Crystal  Symmetry  Case  Method  Result
ordered Sn0.3Ge0.7  R3m  +0.75% biaxial strain in the (0001) plane  GFN1-xTB (tight binding)  strain-induced change in total energy 0.953 meV atom⁻¹; mean biaxial stress (tension positive) 0.718 GPa
Ga3P2As  P3m1  +3% shear strain between [11-20] and [0001]  CHGNet 0.3.0 (machine-learned potential)  strain-induced change in total energy 0.702 meV atom⁻¹; shearing stress 0.355 GPa